DFT results

Q: What does optB86b-vdW give for TaVN$_2$ in P$\bar{6}$m2 (remark: without LO-TO splitting)?
A: The highest zone-center phonon is 676 cm-1.